Computed values

Al2As2In3P3 [R3m] / r²SCAN / CBM effective mass: 0.10 m_0
FePd3Pt5 [Imm2], ferromagnetic / PBEsol / total magnetic moment per atom: 0.6 μ_B/atom
Ag3LaSb2 [P-3m1] / r²SCAN / ΔHf: -0.5 eV per atom
A-type yttria, uniaxial [11-20] strain of -3% / r²SCAN / hole effective mass (harmonic mean over directions): 0.949 m_0 / energy relative to the unstrained structure: 3.344 meV atom⁻¹ / uniaxial stress (+ tensile, − compressive): -2.482 GPa
ScIrAl [P-62m] / PET-OMat-S (machine-learned potential) (remark: doubtful: it relaxed to a cell whose proportions differ from the given one's by over 8%) / K0: 134 GPa
ZnTe (zinc telluride) [F-43m] / PBEsol+SOC / computed E_gap: 0.9 eV; vs experiment: band gap = 2.26 eV (bulk)
AlMn3Ti2 [Cmmm] / PET-OMat-S (machine-learned potential) / lowest Γ-point phonon frequency excluding acoustic modes (imaginary reported as negative): 151.7 cm-1
Cd4HgSTe4 [R3m] / PBEsol / mean atomic volume: 32 Å³ per atom